Computed values

La2Cu7Al12 (P-3) | r2SCAN meta-GGA | field gradient Vzz (La): -6.92 ×10²¹ V/m² | field gradient's asymmetry (La): 0.00 | quadrupole coupling size (La): 34.5 MHz | highest NQR line (La): 7.39 MHz
Ba8As4Br3Cl (R-3m) | HSE06 hybrid DFT | calculated band gap: 1.7 eV
Ba3MgGa3 (P63/mmc) | r2SCAN meta-GGA | nearest neighbours (Ga–Ga): 2.42 Å | nearest neighbours (Ba–Ga): 3.32 Å | nearest neighbours (Mg–Ga): 3.73 Å
C14H14CuN8O12 (P-1) | r2SCAN+rVV10 | site moments (Cu): 0.72 μB
ScPd2InGa2 (P-3m1) | r2SCAN meta-GGA | wavelength (dip in reflectance): 420 nm | reflectance (dip in reflectance): 44 %
EuTe (Pm-3m), 151Eu Mössbauer spectrum | r2SCAN+rVV10 | isomer shift against EuF3 (Eu): -12.1 mm/s | quadrupole coupling (Eu): 0.00 mm/s
MoPt2-type VNi2 | r2SCAN meta-GGA | resistivity times mean free path along worst axis: 19.9 ×10⁻¹⁶ Ω m²
Sc4Mo2Ge3C3 (C2/c) | r2SCAN meta-GGA | nearest neighbours (Mo–C): 2.07 Å | nearest neighbours (Sc–C): 2.27 Å | nearest neighbours (Ge–Ge): 2.66 Å
CsPbAs (R3m) | r2SCAN+rVV10 shifted to the HSE06 gap | refractive index at long wavelengths: 3.26 | electronic permittivity: 10.6 | refractive index at 589 nm: 3.61 | birefringence at long wavelengths: 0.395 | birefringence at 589 nm: 0.849 | onset of direct absorption at 1 per μm: 0.93 eV
graftonite Fe3(PO4)2 (P21/c) | r2SCAN+U | shear modulus: 35.5 GPa | Young's modulus: 93.9 GPa | Poisson ratio: 0.32 | density: 3.92 g/cm³ | hydrostatic bulk modulus: 85.9 GPa | universal anisotropy index: 1.2 [experimental value: Fe3(PO4)2 (sarcopside, P21/c): density = 3.94 g/cm³ (calculated from X-ray cell)]
NbNi2Te3 (P21/m) | r2SCAN+rVV10 | plasma frequency: 1.86 eV | rms Fermi velocity: 2.78 ×10⁵ m/s | resistivity times mean free path: 43.0 ×10⁻¹⁶ Ω m² | lowest plasma frequency: 0.88 eV | highest plasma frequency: 2.78 eV | resistivity times mean free path along best axis: 20.4 ×10⁻¹⁶ Ω m²
Ti2InB2 (Cmmm) | r2SCAN meta-GGA | reflectance (450 nm): 47 % | reflectance (550 nm): 47 % | reflectance (633 nm): 49 % | reflectance (650 nm): 49 %